First-principles data

With r2SCAN, we obtain for AgCr4SnSe8 in F-43m (at 600 K) a frequency below which phonons contribute 50% of κ<sub>L</sub> in 100 nm grains of 42 1/cm and a frequency below which phonons contribute 90% of κ<sub>L</sub> in 100 nm grains of 113 1/cm.

With r2SCAN, we obtain for monoclinic La<sub>3</sub>SbO<sub>3</sub> in C2/m, #12 (at 600 K) a frequency below which phonons contribute 50% of κ<sub>L</sub> in 100 nm grains of 52 1/cm and a frequency below which phonons contribute 90% of κ<sub>L</sub> in 100 nm grains of 152 1/cm.

With r2SCAN, we obtain for monoclinic NaGeSbO<sub>5</sub> in C2/c, #15 (at 300 K) a frequency below which phonons contribute 50% of κ<sub>L</sub> in 100 nm grains of 97 1/cm and a frequency below which phonons contribute 90% of κ<sub>L</sub> in 100 nm grains of 313 1/cm.

Calculations on Ba2LaSbO6 in C2/m (at 300 K) with r2SCAN yield a frequency below which phonons contribute 50% of κ<sub>L</sub> in 100 nm grains of 100 1/cm and a frequency below which phonons contribute 90% of κ<sub>L</sub> in 100 nm grains of 350 1/cm.

With r2SCAN, we obtain for orthorhombic MgPd<sub>3</sub>O<sub>6</sub> in Cmmm, #65 (at 600 K) a frequency below which phonons contribute 50% of κ<sub>L</sub> in 100 nm grains of 113 1/cm and a frequency below which phonons contribute 90% of κ<sub>L</sub> in 100 nm grains of 394 1/cm.

With r2SCAN, we obtain for rhombohedral Sr<sub>3</sub>YIrO<sub>6</sub> in R-3c, #167 (at 600 K) a frequency below which phonons contribute 50% of κ<sub>L</sub> in 100 nm grains of 79 1/cm and a frequency below which phonons contribute 90% of κ<sub>L</sub> in 100 nm grains of 195 1/cm.

Calculations on half-Heusler HfRhBi (at 300 K) with r2SCAN yield a frequency below which phonons contribute 50% of κ<sub>L</sub> in 100 nm grains of 74 1/cm and a frequency below which phonons contribute 90% of κ<sub>L</sub> in 100 nm grains of 130 1/cm.

With r2SCAN, we obtain for monoclinic Ca<sub>3</sub>Zn<sub>2</sub>P<sub>4</sub> in C2/m, #12 (at 600 K) a frequency below which phonons contribute 50% of κ<sub>L</sub> in 100 nm grains of 75 1/cm and a frequency below which phonons contribute 90% of κ<sub>L</sub> in 100 nm grains of 181 1/cm.

With r2SCAN, we obtain for CaZr(BO3)2 in R-3 (at 600 K) a frequency below which phonons contribute 50% of κ<sub>L</sub> in 100 nm grains of 97 1/cm and a frequency below which phonons contribute 90% of κ<sub>L</sub> in 100 nm grains of 246 1/cm.

With r2SCAN, we obtain for ilmenite magnesium metastannate (at 300 K) a frequency below which phonons contribute 50% of κ<sub>L</sub> in 100 nm grains of 100 1/cm and a frequency below which phonons contribute 90% of κ<sub>L</sub> in 100 nm grains of 282 1/cm.

Calculations on orthorhombic Tb<sub>2</sub>SnS<sub>5</sub> in Pbam, #55 (at 300 K) with r2SCAN yield a frequency below which phonons contribute 50% of κ<sub>L</sub> in 100 nm grains of 72 1/cm and a frequency below which phonons contribute 90% of κ<sub>L</sub> in 100 nm grains of 183 1/cm.

Calculations on α-Hg3S2Cl2 in I213 (at 300 K) with r²SCAN+rVV10 yield a frequency below which phonons contribute 50% of κ<sub>L</sub> in 100 nm grains of 17 1/cm and a frequency below which phonons contribute 90% of κ<sub>L</sub> in 100 nm grains of 51 1/cm.

Calculations on monoclinic AsSeI in P2<sub>1</sub>/c, #14 (at 600 K) with r²SCAN+rVV10 yield a frequency below which phonons contribute 50% of κ<sub>L</sub> in 100 nm grains of 32 1/cm and a frequency below which phonons contribute 90% of κ<sub>L</sub> in 100 nm grains of 73 1/cm.

With r2SCAN, we obtain for LuAP (LuAP) (at 600 K) a frequency below which phonons contribute 50% of κ<sub>L</sub> in 100 nm grains of 84 1/cm and a frequency below which phonons contribute 90% of κ<sub>L</sub> in 100 nm grains of 457 1/cm.

With r2SCAN, we obtain for hexagonal BeS (beryllium sulfide) in P6<sub>3</sub>mc, #186 (at 600 K) a frequency below which phonons contribute 50% of κ<sub>L</sub> in 100 nm grains of 194 1/cm and a frequency below which phonons contribute 90% of κ<sub>L</sub> in 100 nm grains of 277 1/cm.

Calculations on monoclinic AgCd<sub>2</sub>GaSe<sub>2</sub>S<sub>2</sub> in Cm, #8 (at 300 K) with r²SCAN+rVV10 yield a frequency below which phonons contribute 50% of κ<sub>L</sub> in 100 nm grains of 36 1/cm and a frequency below which phonons contribute 90% of κ<sub>L</sub> in 100 nm grains of 111 1/cm.